compound; symmetry; system; functional; remark; result; experiment
trigonal ordered SnWS3.5Se0.5; P3m1; -; PET-MAD-S 1.6 (machine-learned potential); doubtful: it includes the strain energy of another functional's geometry; enthalpy of formation -0.43 eV/atom; -
monoclinic TiMoGe2Si2; C2; biaxial ε∥ = -1.2%, (100) plane; r2SCAN+rVV10; -; electronic DOS in a window of about ±0.2 eV centered on the Fermi energy 0.411 states/eV per atom; -
rhombohedral calcium carbodiimide (CaCN2); R-3m; -; PW91; -; CBM effective mass 0.62 m₀; -
cubic elemental potassium (K); Im-3m; -; DFT-r2SCAN; -; "electronic DOS in a window of about ±0.2 eV centered on the Fermi energy 0.693 states/eV per atom; mean Fermi speed 9.139 10⁵ m/s; polycrystalline shear modulus in the Voigt-Reuss-Hill approximation 1.32 GPa; modulus of elasticity (Hill average) 3.51 GPa; C11 4.06 GPa; C12 3.21 GPa"; shear modulus = 1.3 GPa (bcc), Young's modulus = 3.52 GPa, C11 = 3.7 GPa (300 K), C12 = 3.14 GPa (A2, single crystal, 298 K, adiabatic)
Mo2Si3C5; P3m1; -; MACE-MPA-0 (machine-learned potential); -; "polycrystalline shear modulus in the Voigt-Reuss-Hill approximation 91.70 GPa; modulus of elasticity (Hill average) 233.5 GPa; C11 303.8 GPa; C12 81.36 GPa; C13 109.4 GPa; C33 341.5 GPa"; -
trigonal ordered NbS1.5Se0.5; P3m1; -; rev-vdW-DF2; -; volume 20.1 Å³ per atom; -
cubic GdRhAg12; Fm-3c; -; PBE+U; -; net magnetic moment μ 0.53 μ_B/atom; -
rhombohedral ZnSnS3; R3c; -; PBE+D3; -; calculated minimum direct energy gap 0.476 eV; -